Simulation summary

MgZnSi [F-43m] by LDA (remark: doubtful: it includes the strain energy of another functional's geometry) => mixing enthalpy with respect to Fm-3m Mg2Si and Fm-3m Zn2Si -5.594 meV atom⁻¹